DFT results

* ordered Al₀.₅In₀.₅GaO₃ [P3̄m1]: GGA-PBE G_VRH 71.43 GPa, E_Hill 189.3 GPa, elastic stiffness constant C11 273.2 GPa, elastic stiffness constant C12 173.5 GPa, elastic stiffness constant C13 112.0 GPa
* Ca₂TiGeN₄ [I4̄], under biaxial strain of -1% in the (001) plane: GGA-PBEsol out-of-plane strain normal to (001) 2.286 %
* niobium hafnium oxide NbHf₃O₈ [P2/m]: PET-OMat-S (machine-learned potential) G_VRH 89.40 GPa, E_Hill 234.4 GPa, VRH Poisson's ratio 0.311, aggregate compressional wave velocity V_P 6.271 km/s, v_t (polycrystal) 3.284 km/s, θ_D from elastic constants 469.6 K
* ordered Si₀.₅Ge₀.₂₅Sn₀.₂₅ [Pm], under biaxial strain of +3% in the (010) plane: GGA-PBE E(ε) − E(0) 18.11 meV per atom, ⟨σ_∥⟩ (tension positive) 3.634 GPa
* BN [P6₃/mmc]: GLLB-SC effective mass of electrons 0.72 m0
* Ti2CSi [Pmm2]: GGA-PBEsol longest Ti–X distance (X = first-shell neighbor) 2.196 Å
* In2AlN3 [Imm2]: HSE06@PBE calculated energy gap 1.58 eV
* ordered Ba₀.₅Ca₀.₅SnO₃ [Amm2]: GGA-PBEsol density 6.227 g/cm^3, average nearest-neighbor distance 2.146 Å, cell length a 8.137 Å, cell parameter along the b axis 5.755 Å, cell length c 5.817 Å, mean distance d_avg of the 6 nearest atoms from the Sn site 2.045 Å
* sodium chromium gallium oxide Na₂Cr₃GaO₈ [C2/c]: r²SCAN calculated E_g sampled on the k-grid (possibly larger than the full-zone gap, set to 0 when less than 0.1 eV) 0.19 eV
* rutile-type RuO₂, under biaxial strain of +1.2% in the (001) plane: MACE-MPA-0 (machine-learned potential) E(ε) − E(0) 2.164 meV per atom, ⟨σ_∥⟩ (tension positive) 2.628 GPa
* InGa3Se2S2 [P3m1], +3.6% biaxial strain in the (10-10) plane: MACE-MPA-0+D3(BJ) (machine-learned potential) E(ε) − E(0) 13.13 meV per atom, ⟨σ_∥⟩ (tension positive) 2.112 GPa
* CuPt-ordered InGaSb2 [R3m], -0.75% biaxial strain in the (0001) plane: r²SCAN mean atomic volume 31.7 Å³ per atom
* cobalt telluride CoTe [P6₃/mmc], under biaxial strain of -1.5% in the (0001) plane: GGA-PBE cell length a 3.852 Å, cell length c 5.367 Å, density 8.981 g/cm^3, average nearest-neighbor distance 2.598 Å, shortest Te nearest-neighbour distance 2.598 Å, longest Te–X distance (X = first-shell neighbor) 2.598 Å [experimental value: unstrained CoTe (B8, P63/mmc): density 8.77 g/cm³; unstrained CoTe (NiAs type, P63/mmc): a = 3.886, c = 5.36 Å]
* Cu₃TaAs₂I₂ [Cmm2], +1.5% biaxial strain parallel to (010), zero out-of-plane strain: PW91 harmonic average of the effective mass of holes over crystal directions 0.521 m0, E(ε) − E(0) 2.713 meV per atom, ⟨σ_∥⟩ (tension positive) 1.073 GPa
* ordered Hf₀.₅Zr₀.₅O₂ [P4̄m2], under biaxial strain of -1.6% in the (001) plane: DFT-LDA effective mass of electrons 0.87 m0
* Ga₇P₄As₂Sb [Cm]: SevenNet-l3i5 (machine-learned potential) formation energy from the elements -0.34 eV atom⁻¹
* hafnium zirconium tin oxide Hf₂ZrSnO₈ [C2/m]: GGA-PBEsol density 8.952 g/cm^3, average nearest-neighbor distance 2.169 Å, cell length a 11.94 Å, cell parameter along the b axis 3.543 Å, cell length c 6.191 Å, conventional unit-cell parameter β 100.3 deg
* Hf₄CN₃ [I4/mmm], at 8 GPa: LAK D(E) averaged from about 0.2 eV below to about 0.2 eV above E_F 0.234 states/eV per atom
* ordered TiSnS₃.₅Se₀.₅ [P3m1], under uniaxial strain of +1.2% in the [11̄00] direction: PBE+D3(BJ) calculated energy gap 0.00 eV
* ordered PbZr₀.₅Hf₀.₅O₃ [P4/mmm]: MACE-MPA-0 (machine-learned potential) lowest q = 0 optical phonon frequency ν_opt (minus sign if imaginary) -119.3 cm-1
* ordered Sn₀.₅Ge₀.₅Sb₂Te₄ [P2/m], under uniaxial strain of -0.75% in the [100] direction: HSE06@PBE (remark: doubtful: the step to a band edge, which was taken from another method's bands, may not hold here) calculated energy gap 0.43 eV
* α-CsCl, under biaxial strain of +1% in the (111) plane: GGA-PBEsol static k value 8.8 [experimental value: unstrained CsCl (Pm-3m): static permittivity 7.2 (table mostly at 300 K)]
* ordered GaSe₀.₂₅S₀.₇₅ [P3m1], under biaxial strain of -1.6% in the (0001) plane: PBE0@PBE calculated minimum direct band gap 3.381 eV
* ordered InAl₀.₅Ga₀.₅O₃ [R3]: SevenNet-0 (machine-learned potential) bulk elastic modulus 156 GPa